Simulation summary

| Crystal | Symmetry | Case | Functional | Result |
|---|---|---|---|---|
| Ca2ZnN2 | I4/mmm | C incorporated on the N sublattice (C_N) | HSE06 | charge-state transition level (+/0) referenced to the VBM 0.38 eV; donor ionization energy (+/0) 1.27 eV; acceptor ionization energy (0/-) 0.97 eV; charge-state transition level (0/-) under the CBM 0.68 eV |
| Ge5Se6(001) surface | C2/m | half a layer of Ge termination above 3 Se | r²SCAN | direction-averaged surface stress (tensile positive) 0.5 N/m |